DFT results

sixth transition state in the aqueous cleavage of the Si-O bond of Si(NH2)3-OSiH3 (a cluster model of silicon oxynitride) by water (helped by H3PO4), 3 further explicit waters, etchant at 1 mol/L, associative path; at this point: Si-O breaks and H transfer by ωB97M-V/SMD//B3LYP-D4 => Si(central)–O(leaving) Wiberg index 0.15, central Si atomic charge (IAO) 1.79 e, IAO charge on the leaving O -0.91 e
interstitial H in amorphous In-Ga-Zn-O with an In:Ga:Zn atomic ratio of 3:2:1, 174-atom sample no. 7, Fermi level at the conduction band minimum, against ½H2 by HSE06 hybrid DFT (remark: a learned potential made the glass; the activation energy is too high, to judge by measurements) => formation plus migration energy for long-range diffusion, from the lowest-energy site, charge state +1 0.17 eV
Ru(CH2CHCHCH2)* → Ru(CH2CHCHCH)* + H* on Ru(0001) already carrying 11.8 × 10¹⁴ O adatoms/cm², 1.02 nm² cell by harmonic transition-state theory on rev-vdW-DF2 (remark: this method missed its lab check on clean surfaces' barriers; the barrier may be too high, as the path starts above the reactants' lowest state) => log₁₀ of the forward rate constant kf (s⁻¹) at 200 °C 0.4, log₁₀ of the forward rate constant kf (s⁻¹) at 300 °C 2.5, log₁₀ of the forward rate constant kf (s⁻¹) at 400 °C 4.1, log10 of the reverse rate coefficient in s⁻¹ per surface site at 300 °C, for unit coverages of the reacting species 8.8
vacant O site near the junction of HfO2 with the (001) surface of Si, 2.6 Å into the amorphous HfO2 from interface 2, the lower (001) face of Si against HfO2, at a site bonded to 3 Hf by r2SCAN meta-GGA (remark: one site in one model; shallow levels aren't counted; a lower structure may be missing) => most stable charge state over the full Si bandgap 2 e